Computed values

crystal, case, theory, remark, result
Al_Hf at the 180° domain wall on (010) in polar orthorhombic Hf0.5Zr0.5O2 (space group Pca2_1), "with the tetragonal pattern kept and the polar layers in register, cations ordered in planes that alternate along c, at -1% biaxial strain across the polar axis, charge -1, defect at (0, 0, 0) of the non-polar parent's cell, one defect per 53 Å² of wall", r2SCAN+rVV10, "not checked against measurements; the wall slides freely from some places; the wall is held partway through a step, so it depends on the defects' spacing; uncorrected for its images' field, which can attract the wall", "binding energy of the defect to the domain wall, positive for attraction 0.364 eV"
Gd in place of Zr at the 180° domain wall on (100) in polar orthorhombic (Pca21) ZrO2, "with the tetragonal pattern kept and the polar layers in register, charge -1, defect at (0, 0, 0) of the non-polar parent's cell, one defect per 51 Å² of wall", LDA on r2SCAN+rVV10 geometries, "not checked against measurements; the fixed cell favours places midway through a step; uncorrected for its images' field, which can attract the wall", "binding energy of the defect to the domain wall, positive for attraction 0.066 eV"
P in place of N at the 180° domain wall on (21-30) in wurtzite GaN, "an IDB* with a kink every 2½ cells, whose step moves those kinks, charge 0, one defect per 87 Å² of wall", PBEsol on r2SCAN+rVV10 geometries, not checked against measurements, "binding energy of the defect to the domain wall, positive for attraction 0.029 eV; absolute difference in defect energy between the two domains 0.000 eV"
N_O at the 180° domain wall on (010) in polar orthorhombic ZrO2 (space group Pca2_1), "with the tetragonal pattern kept and the polar layers in register, charge -1, defect at (0.25, 0.25, 0.25) of the non-polar parent's cell, 4-fold O site, one defect per 54 Å² of wall", LDA on r2SCAN+rVV10 geometries, "not checked against measurements; uncorrected for its images' field, which can attract the wall", "binding energy of the defect to the domain wall, positive for attraction -0.001 eV; absolute difference in defect energy between the two domains 0.002 eV"
paired Sr_Hf and V_O at the 180° DW on (100) in o-Hf0.5Zr0.5O2 (Pca2_1), "with the tetragonal pattern reversed and the polar layers in register, cations ordered in planes that alternate along c, charge 0, defect at (0, 0, 0) and (0.25, -0.25, 0.25) of the non-polar parent's cell, 3-fold O site, one defect per 51 Å² of wall", r2SCAN+rVV10, not checked against measurements; the wall slides freely from some places, "binding energy of the defect to the domain wall, positive for attraction 1.214 eV"
Y_Hf at the 180° domain wall on (010) in polar orthorhombic HfO2 (space group Pca2_1), "with the tetragonal pattern kept and the polar layers in register, at +1% biaxial strain across the polar axis, charge -1, defect at (0, 0, 0) of the non-polar parent's cell, one defect per 53 Å² of wall", r2SCAN on r2SCAN+rVV10 geometries, "not checked against measurements; uncorrected for its images' field, which can attract the wall", "binding energy of the defect to the domain wall, positive for attraction 0.015 eV; absolute difference in defect energy between the two domains 0.000 eV"
paired Si_Hf and V_O at the 180° DW on (100) in o-Hf0.5Zr0.5O2 (Pca2_1), "with the tetragonal pattern reversed and the polar layers in register, cations ordered in planes that alternate along c, charge 0, defect at (0, 0, 0) and (0.25, -0.25, 0.25) of the non-polar parent's cell, 3-fold O site, one defect per 51 Å² of wall", r2SCAN on r2SCAN+rVV10 geometries, not checked against measurements; the defect partly reverses its neighbours; the wall slides freely from some places, "binding energy of the defect to the domain wall, positive for attraction 0.209 eV"
missing O atom at the (010) 180° domain wall of ferroelectric orthorhombic HfO2 (space group Pca2₁), "with the tetragonal pattern kept and the polar layers in register, at -2% biaxial strain across the polar axis, charge +2, defect at (0.25, 0.75, 0.25) of the non-polar parent's cell, 3-fold O site, one defect per 52 Å² of wall", HSE06 on r2SCAN+rVV10 geometries, "not checked against measurements; the two domains differ here, though by symmetry they shouldn't; the periodic cell distorts the wall's potential step; the wall slides freely from some places; the wall is held partway through a step, so it depends on the defects' spacing; uncorrected for its images' field, which can attract the wall", "binding energy of the defect to the domain wall, positive for attraction 0.716 eV"
Ti-for-Al substitution at the (10-10) 180° domain wall of wurtzite-structure AlN, "the zigzag inversion boundary IDB*, charge +1, one defect per 185 Å² of wall", HSE06 on r2SCAN+rVV10 geometries, "not checked against measurements; uncorrected for its images' field, which can attract the wall", "binding energy of the defect to the domain wall, positive for attraction 0.070 eV; absolute difference in defect energy between the two domains 0.000 eV"
Mg in place of Zn paired with a vacancy of O at the 180° domain wall on (21-30) in wurtzite ZnO, "an IDB* with a kink every 2½ cells, whose step moves those kinks, charge 0, defect at (0.333, 0.667, 0) and (-0.333, 0.333, 0) of the non-polar parent's cell, one defect per 89 Å² of wall", PBEsol on r2SCAN+rVV10 geometries, not checked against measurements, "binding energy of the defect to the domain wall, positive for attraction 0.171 eV; absolute difference in defect energy between the two domains 0.000 eV"
paired Gd_Hf and V_O at the 180° DW on (100) in o-HfO2 (Pca2_1), "with the tetragonal pattern reversed and the polar layers in register, charge +1, defect at (0, 0, 0) and (0.25, -0.25, 0.25) of the non-polar parent's cell, 3-fold O site, one defect per 51 Å² of wall", LDA on r2SCAN+rVV10 geometries, "not checked against measurements; the wall slides freely from some places; uncorrected for its images' field, which can attract the wall", "binding energy of the defect to the domain wall, positive for attraction 1.278 eV"
Zr in place of Zn at the 180° domain wall on (21-30) in wurtzite ZnO, "an IDB* with a kink every 2½ cells, whose step moves those kinks, charge +2, one defect per 89 Å² of wall", r2SCAN+rVV10, "not checked against measurements; uncorrected for its images' field, which can attract the wall", "binding energy of the defect to the domain wall, positive for attraction 0.265 eV; absolute difference in defect energy between the two domains 0.002 eV"
paired Si_Hf and V_O at the 180° DW on (010) in o-HfO2 (Pca2_1), "with the tetragonal pattern kept and the polar layers in register, charge 0, defect at (0, 0, 0) and (0.25, -0.25, 0.25) of the non-polar parent's cell, 3-fold O site, one defect per 53 Å² of wall", PBEsol on r2SCAN+rVV10 geometries, not checked against measurements; the defect partly reverses its neighbours; the wall slides freely from some places, "binding energy of the defect to the domain wall, positive for attraction 0.796 eV"